Calculated properties

1. adsorbed NH2 on fluorinated monoclinic-phase HfO2(001) with a bridging F density of 7.6 nm⁻², associative (non-dissociative) adsorption at 0.95 nm⁻²: r2SCAN+rVV10 (remark: not checked against measurements; one of several forms of this termination; the surface is metastable, as it has a lower form) adsorption energy (negative if bound) -1.37 eV
2. clean Cu(111), ordered monolayer of the phosphonic acid C12H24F3O3P (R-PO(OH)2 → RPO3H* + ½ H2, R = 12,12,12-trifluorododecyl): BEEF-vdW on rev-vdW-DF2 geometries (remark: not checked against measurements; a small difference, which magnifies errors) reaction energy per added molecule (on going from 3.04 to 3.64 per nm², negative if favourable) -1.1 eV, reaction energy per added molecule (on going from 3.64 to 4.55 per nm², negative if favourable) -1.9 eV
3. gas-phase dissociation Zr(NEtMe)4⁺ → Zr(NEtMe)3 + NEtMe⁺ (rearranged): ωB97M-V//ωB97X-D3(BJ) (remark: not checked against measurements) dissociation energy at 0 K 2.34 eV
4. SiCl3F* -> SiCl3* + F* on RhSi(011) with the MnP structure, Si-terminated, in the b < a < c setting: harmonic transition-state theory on rev-vdW-DF2 (remark: this method missed its lab check on barriers; further bonds break past the saddle) log10 of the forward rate constant in s⁻¹ (200 °C) 3.1, log10 of the forward rate constant in s⁻¹ (300 °C) 4.7, log10 of the forward rate constant in s⁻¹ (400 °C) 5.8, log10 of the backward rate constant in s⁻¹ (300 °C, per site at unit coverages) -5.1, log10 of the reaction probability per collision from the gas (300 °C) -8.1
5. HfAg in P4/nmm: RPBE + Boltzmann transport with electron-phonon scattering (remark: the same calculation in r2SCAN missed its lab check) phonon-limited resistivity at 295 K (along a) 16.1 μΩ cm, phonon-limited resistivity at 295 K (along c) 22.8 μΩ cm, phonon-limited resistivity at 295 K (from the conductivity's mean over directions) 17.8 μΩ cm, electron mean free path at 295 K, as ρλ over the phonon-limited resistivity 7.98 nm
6. AlHF⁻ + Cl dissociation channel of electron attachment to an isolated AlHFCl molecule: CCSD(T)//ωB97X-D3(BJ) (remark: not checked against measurements) thermochemical threshold energy at 0 K 3.76 eV
7. an O vacancy in amorphous In-Ga-Zn oxide (In:Ga:Zn = 1:2:1), 32 sampled sites that can trap electrons, Fermi level at the conduction band minimum: HSE (remark: a learned potential made the glass; not checked against measurements) share of sites whose stable charge is 0 66 %, share of sites whose stable charge is +2 34 %
8. alpha-quartz silica in P3221, trigonal, O_{i}–C_{Si} complex, charge -1, spin 1/2, about C1 symmetry, nucleus: C with 4 O at 1.32 to 1.42 Å, part of the defect, 2.77 Å from the atom with the most spin: r2SCAN on HSE06 geometries (remark: this charge is never the stable one; in a test radical the isotropic part was over 25% off the all-electron value) isotropic ¹³C hyperfine coupling a -6.57 MHz, axial ¹³C hyperfine coupling b (A∥ = a + 2b) 1.17 MHz